Calculated properties

| Formula | Case | Theory | Remark | Result |
|---|---|---|---|---|
| B20-structured CoSi(001) / TiN(111) (N-terminated) coincidence interface containing interstitial B | 1 solute per 1.15 nm², 6:15 surface unit cell match, twist angle 0°, TiN strain 1.5% and -2.4% | r2SCAN | this method missed its lab check; an idealized interface, with no sites tried inside the TiN; r2SCAN probably overstates its magnetism; may not be fully relaxed; the host has moments that may be an artifact; the interface was relaxed in a higher electronic state | Rice-Wang change in work of separation per solute atom, solute on the TiN fracture surface (negative if embrittling) -1.22 eV; ΔW_sep (solute on the TiN fracture surface) -0.17 J/m² |
| H segregated at the Σ5 (210)[001] symmetric tilt grain boundary in fcc Ag | A = 0.75 nm² per solute | PBEsol | only its sign in r2SCAN was checked against measurements | change in Griffith work of interfacial separation per solute atom (Rice-Wang, negative if embrittling), solute kept at the site where cleavage finds it -0.38 eV |
| Pt segregant at the Ta-terminated Cu(111)/WC-type TaN(0001) coincidence interface | 1 solute per 0.66 nm², 4:3 surface unit cell match, twist angle 30°, TaN strain -0.6% and -0.6% | r2SCAN | this method missed its lab check; an idealized interface, with no sites tried inside the TaN; the host has moments that may be an artifact; the conductor would break within itself first | Rice-Wang change in work of separation per solute atom, solute on the TaN fracture surface (negative if embrittling) -0.58 eV; ΔW_sep (solute on the TaN fracture surface) -0.14 J/m² |
| In segregant at the Ta-terminated Mo(110)/WC-type TaN(0001) coincidence interface | 1 solute per 1.05 nm², 15:14 surface unit cell match, twist angle 0.4°, TaN strain 1.4% and -0.7% | PBEsol | the same calculation in r2SCAN missed its lab check; an idealized interface, with no sites tried inside the TaN | Rice-Wang change in work of separation per solute atom, solute on the TaN fracture surface (negative if embrittling) -1.20 eV |
| interstitial B at the metastable form of the coincidence interface of C54 TiSi2(001) with N-terminated TiN(111) | solute coverage of one atom per 1.38 nm², surface unit cells matched 7:19, relative rotation 4.2°, -3.1% and -3.6% strain on TiN, a < b < c setting | r2SCAN | this method missed its lab check; an idealized interface, with no sites tried inside the TiN; the clean interface may be only metastable; the fracture surfaces are metastable; may depend strongly on the coverage; the host has moments that may be an artifact; the conductor would break within itself first | Rice-Wang change in work of separation per solute atom, solute on the TiSi2 fracture surface (negative if embrittling) -0.33 eV; ΔW_sep (solute on the TiSi2 fracture surface) -0.04 J/m² |
| Ti at the coincidence interface of Cu(111) with two sheets of 2H-MoS2 | one solute atom per 1.04 nm², matched at 19:12 surface cells, rotated by 6.6°, MoS2 strained by -0.2% and -0.2% | RPBE+D4 | the same calculation in r2SCAN missed its lab check; an idealized interface, with no sites tried inside the MoS2 | change in Griffith work of interfacial separation per solute atom (Rice-Wang, negative if embrittling), solute on the copper fracture surface 0.78 eV |
| RuAl (CsCl prototype), Σ3 (111)[1-10] symmetric tilt GB, F interstitial | A = 0.62 nm² per solute | r2SCAN | not checked against measurements; the fracture surfaces are metastable; the host has moments that may be an artifact | change in Griffith work of interfacial separation per solute atom (Rice-Wang, negative if embrittling), solute kept at the site where cleavage finds it -2.88 eV; change in the Griffith work of interfacial separation due to the solute (solute left at the site where cleavage finds it) -0.75 J/m²; free-surface segregation energy from an interstitial site in bulk RuAl (negative if bound), solute left where the cleavage finds it -5.30 eV |
| Cu on the Ti sublattice at the Σ5 symmetric tilt grain boundary with (310) boundary plane and [001] tilt axis in rock-salt TiN | A = 0.57 nm² per solute | RPBE | not checked against measurements | change in Griffith work of interfacial separation per solute atom (Rice-Wang, negative if embrittling), solute at the energetically preferred site on either fracture surface -0.32 eV |
| phosphorus substituting for copper at the coincidence interface between Al-terminated θ-CuAl2(001) and N-terminated WC-type TaN(0001) | 1 solute per 1.08 nm², 3:15 surface unit cell match, twist angle 15°, TaN strain 0.1% and -3.7% | PBEsol | the same calculation in r2SCAN missed its lab check; an idealized interface, with no sites tried inside the TaN; the conductor would break within itself first; the fracture surfaces are metastable | Rice-Wang change in work of separation per solute atom, solute on the CuAl2 fracture surface (negative if embrittling) -0.89 eV |
| Pd at the Σ5 (310)[001] symmetric tilt grain boundary in fcc Ir | one solute atom per 0.94 nm² | r2SCAN | only its sign was checked against measurements | change in Griffith work of interfacial separation per solute atom (Rice-Wang, negative if embrittling), solute at the energetically preferred site on either fracture surface -0.68 eV; work of separation with solute minus that without, per area (solute at the most stable site of either fracture surface) -0.12 J/m² |
| Zr at the fcc Cu Σ13 (510)[001] symmetric tilt boundary | A = 0.98 nm² per solute | RPBE | only its sign in r2SCAN was checked against measurements | change in Griffith work of interfacial separation per solute atom (Rice-Wang, negative if embrittling), solute at the energetically preferred site on either fracture surface 1.30 eV |
| Au located at the Σ7 (321)[-111] symmetrical tilt grain boundary in body-centred cubic Mo | A = 0.93 nm² per solute | PBEsol | only its sign in r2SCAN was checked against measurements | change in Griffith work of interfacial separation per solute atom (Rice-Wang, negative if embrittling), solute at the energetically preferred site on either fracture surface -1.11 eV |